rev-vdW-DF2 gives the band of the antisymmetric C-H stretch of CH3 bonded to N (the lower in wavenumber of 2 such; 5 modes per cell) at the reacting site after the step B-O-H* + Hf(NMe2)4 → B-O-Hf(NMe2)3* + HNMe2 (earlier: BCl3 binds at O-H and loses Cl as HCl, then H2O replaces the grafted group's Cl with OH, releasing HCl (twice)) on hydroxylated (101) face of α-cristobalite SiO2 with 4.9 OH nm⁻² present as single silanols (1.6 nm² surface cell) (remark: not checked against measurements; the product may have lower forms) an out-of-plane IR intensity per cell of 62 km/mol.
harmonic transition-state theory on rev-vdW-DF2 gives Hf(CH3)* → Hf* + CH3* on the Hf/N-terminated HfN(100) surface (remark: this method missed its lab check on barriers) a log₁₀ of the forward rate constant kf (s⁻¹) at 200 °C of 1.0, a log₁₀ of the forward rate constant kf (s⁻¹) at 300 °C of 3.1, a log₁₀ of the forward rate constant kf (s⁻¹) at 400 °C of 4.5 and a log10 of the backward rate constant in site⁻¹ s⁻¹ at 300 °C and unit coverages of 8.2.
optB86b-vdW on r2SCAN geometries predicts that Sn migration by the interstitial mechanism in NbN (P-6m2) (remark: not checked against measurements) has an activation energy for migration within the (001) plane of 3.24 eV, an upper bound on the migration barrier for three-dimensional diffusion of 3.36 eV, a formation energy of the highest transition state for Sn migration, referenced to bulk Sn of 16.90 eV, an energy cost of the true interstitial over the most stable form, where it replaces a host atom on its site of 0.68 eV and a diffusion barrier between interstitial sites, excluding paths that rest on a host atom's site of 2.81 eV.
PBEsol ΔSCF on r2SCAN+rVV10 geometries gives a C atom (in a molecule with no bond to the surface; bonded to H, O and C) of intact adsorbed benzaldehyde on H_fcc/Ru(0001) at θ_H = 1 (0.99 nm⁻² coverage) (remark: not checked against measurements; a charge-transfer final state, so the main line may lie higher) a core-level C 1s binding-energy shift (relative to C bonded to H, O and C in gaseous benzaldehyde, after adding the adsorbate-free surface's work function) of -2.32 eV.
G0W0@ωB97X-D3(BJ)//ωB97X-D3(BJ) gives gaseous SbCl (name: antimony monochloride) (remark: not checked against measurements) an EB of occupied level 7 (numbered from the HOMO, degenerate levels grouped) of 17.7 eV and an EB of occupied level 8 (numbered from the HOMO, degenerate levels grouped) of 24.9 eV.
ωB97X-D3(BJ) gives the homogeneous gas reaction SiCl(CH3)3 + SiCl3 → Si(CH3)3 + SiCl4 (abstraction route) a length of the newly formed Si–Cl bond in the second product of 2.02 Å, a Mayer bond order (MBO) of the newly formed Si–Cl bond in the second product of 1.25 and a Hirshfeld charge of the silicon atom in the second product of 0.34 e.
r2SCAN ΔSCF on r2SCAN+rVV10 geometries predicts that a Si atom (in C4H13N2Si; bonded to H and 2 N, and to O of the surface) of the adsorbed product of the step O-H* + SiH(NMe2)3 → O-SiH(NMe2)2* + HNMe2 on chlorinated α-Al2O3(0001), with 5.1 terminal Cl and 5.1 bridging OH per nm² (0.73 nm⁻² coverage) (remark: its lab check passed, but had no case like this; the product may have lower forms) has a Si 2p3/2 binding energy (referenced to the vacuum level of the adsorbate-free surface, calibrated to one measured line) of 108.70 eV.
r2SCAN with half a core hole gives the mean spectrum of 8 random O atoms in a-InGaZnO (In:Ga:Zn = 5:1:6) (pristine structure from quench run 7, 1 eV line broadening, absolute energy scale set by the measured peak of ZnO) (remark: such values missed their lab check; a learned potential made the glass) an oxygen K-edge XAS onset (0.25 Mb cross-section threshold) of 531.44 eV, an O K-edge absorption centroid position in the 528–548 eV window of 538.50 eV, an O K-edge XANES peak energy (peak 1 of 2) of 533.8 eV and a photon energy of O K-edge absorption peak 2 of 2 of 537.9 eV.
binary-encounter-Bethe (BEB) theory on G0W0 levels//ωB97X-D3(BJ) predicts that gaseous GeH2Br (name: bromogermyl radical) (remark: not checked against measurements) has a kiz (Maxwellian, Te = 2 eV) of 3.8e-16 m³/s, a kiz (Maxwellian, Te = 3 eV) of 2.9e-15 m³/s, a kiz (Maxwellian, Te = 5 eV) of 1.7e-14 m³/s and a kiz (Maxwellian, Te = 10 eV) of 7.7e-14 m³/s.
r2SCAN+rVV10//rev-vdW-DF2 predicts that solid Os(cod)(C7H5F3) (C7H5F3 has SMILES FC(F)(F)c1ccccc1) (molecular crystal in P212121, 4 formula units in the primitive cell, hypothetical structure modelled on the Ru analogue) (remark: the same calculation in rev-vdW-DF2 missed its lab check on differences between like compounds) has an electronic sublimation energy (no vibrational corrections) of 120.7 kJ/mol and an enthalpy of sublimation at 298 K, estimated as the static sublimation energy minus 2RT of 115.7 kJ/mol.
HSE06 ΔSCF on r2SCAN+rVV10 geometries predicts that a surface Al atom (bonded to 3 N and F; 1.8 Å below the adsorbate-free surface's top heavy atom; one of 2 alike) beside intact adsorbed SiH4 on F/AlN(0001) at θ = 0.75 F per surface Al (1.00 nm⁻² coverage) (remark: its lab check passed, but had no case like this; the slab has an unscreened polarization field; the slab's own field lowers the top's lines by roughly 0.55 eV against the substrate's; a bond of the surface opens) has an aluminum 2p3/2 core-electron binding energy shift (ΔCEBE) from the same level in the substrate of 0.89 eV.
HSE06 on r2SCAN+rVV10 geometries predicts that Hf-doped zinc-blende ZnO (2.08% of cation sites) with 2.08% compensating cation vacancies (stress-free, Zn46HfO48 SQS supercell, one configuration) (remark: not checked against measurements) has an energy difference from the wurtzite phase, E − E_wurtzite of 32.0 meV per formula unit.
optB88-vdW//rev-vdW-DF2 gives H2O* → OH* + H* on acac-precovered Rh(211) (1.7 acac/nm²) (1.78 nm² cell, acac: acetylacetonate) (remark: not checked against measurements) a surface reaction energy ΔE, each adsorbate in its own cell of -0.24 eV.
HSE06 ΔSCF on r2SCAN+rVV10 geometries predicts that a surface Hf atom (bonded to 7 O, and to O of the adsorbate; 2.3 Å below the adsorbate-free surface's top heavy atom) beside adsorbed atomic O on HfO2(-111) (monoclinic, hydroxylated, 2.3 terminal OH + 2.3 bridging OH + 2.3 H2O per nm²) (0.76 nm⁻² coverage) (remark: its lab check passed, but had no case like this; its calibration, in a metal, may not carry over; less sure for a transition metal in a compound) has a Hf 4f7/2 binding energy (referenced to the vacuum level of the adsorbate-free surface, calibrated to one measured line) of 21.14 eV.
r2SCAN gives the (Al_Zn–V_S) defect complex in zinc-blende ZnS (F-43m) (most favourable atomic arrangement for each defect charge) (remark: the pair may not be bound; not checked against measurements) a transition level (+/-) above Ev of 1.99 eV, a rate of change with pressure of ET − EV for the (+1/-1) level of -38 meV/GPa and a pressure coefficient of EC − ε(+1/-1) of 96 meV/GPa.
harmonic transition-state theory on rev-vdW-DF2 gives the surface reaction CHNH* → CNH* + H* on aluminum-terminated D023-ZrAl3(110) (remark: this method missed its lab check on barriers; a much lower path may exist) a log₁₀ of the forward rate constant kf (s⁻¹) at 200 °C of -0.2, a log₁₀ of the forward rate constant kf (s⁻¹) at 300 °C of 2.2, a log₁₀ of the forward rate constant kf (s⁻¹) at 400 °C of 3.9 and a log10 of the backward rate constant in site⁻¹ s⁻¹ at 300 °C and unit coverages of 7.6.
r2SCAN-D4//ωB97X-D3(BJ) gives the gas-phase ion-pair formation e⁻ + Zr(NMe2)3(O2CH) → Zr(NMe2)3⁺ + O2CH⁻ + e⁻ (remark: not checked against measurements) a 0 K thermochemical threshold energy of 7.28 eV.
r2SCAN+rVV10//rev-vdW-DF2 gives the reaction CH3C(CH2)(CH3)N* → CH3C(CH2)CH3* + N* on Si-terminated Mo3Si(110) precovered with 14.8 Si per nm² (1.35 nm² cell) (remark: the same calculation in rev-vdW-DF2 missed its lab check on clean surfaces' barriers; the surface itself rearranges; the layer rearranges into a higher form than its reference, and a lower one may exist; an adsorbed state may be short-lived; the layer rearranges into a lower form than its reference; the layer has a lower arrangement that the search missed; the barrier may be too low, as DFT didn't follow the whole path) an activation barrier for the back reaction starting from separately adsorbed products of 1.20 eV.
LAK on r2SCAN geometries predicts that an In atom (with a share of the trapped electrons; neighbours O at 2.18, 2.18 and 2.45 Å; nearest metal Zn at 2.77 Å; 3.02 Å from the defect) at interstitial H (charge -1; as a hydroxyl; nearest metals Zn at 2.3 Å, Ga at 2.5 Å, In at 2.7 Å, In at 3.0 Å and Ga at 3.1 Å) in amorphous In-Ga-Zn oxide (In:Ga:Zn = 2:3:1) (remark: such values missed their lab check, which had only other elements; a learned potential made the glass; it may ionize in a larger cell; metals trap two of the electrons, and in HSE06 such forms are almost never as stable as charge +1; includes a lasting rearrangement of the glass) has an indium-115 quadrupolar coupling C_Q of 281 MHz and an EFG asymmetry parameter η of 0.67.
PBEsol on HSE06 geometries gives the (Al_Sn–Sb_Sn) defect complex in rutile tin(IV) oxide (charge +1, spin 1/2, about C1 symmetry, nucleus: Sn with 6 O at 2.06 to 2.11 Å, 3.67 Å from the atom with the most spin) a net unpaired spin inside the atomic Voronoi polyhedron of -0.001 electrons.
HSE06 predicts that N_i in ZrSiO4 (zirconium(IV) silicate) (I41/amd) (remark: a lower state may be missing; this method missed its lab check on levels) has a spectral width of the emission at room temperature (e⁻ capture, initial q = 0) of 0.89 eV.
G0W0@ωB97X-D3(BJ)//ωB97X-D3(BJ) predicts that gaseous GeMe3(OtBu) (name: (tert-butoxy)trimethylgermane) has an EB of occupied level 13 (numbered from the HOMO, degenerate levels grouped) of 18.5 eV.
harmonic transition-state theory on rev-vdW-DF2 gives the reaction CH3I* → CH3* + I* on Si-terminated ZrSi2(021) (axes c < a < b) (remark: this method missed its lab check on barriers) a log₁₀ of the forward rate constant kf (s⁻¹) at 200 °C of 6.3, a log₁₀ of the forward rate constant kf (s⁻¹) at 300 °C of 7.4, a log₁₀ of the forward rate constant kf (s⁻¹) at 400 °C of 8.2, a log10 of the backward rate constant in site⁻¹ s⁻¹ at 300 °C and unit coverages of -11.0 and a log10 of the probability of reaction per surface impingement from the gas at 300 °C of -1.8.
DD-r2SCAN predicts that the (Al_Si–Zn_Si) defect complex in diamond cubic elemental silicon (net spin moment: 1 μB for charge 0, 0 μB for charge -1) (remark: depends on the cell's size; such barriers missed their lab check, and real ones can be far lower) has a Marcus barrier for valence-band hole capture by the -1 charge state of 0.21 eV.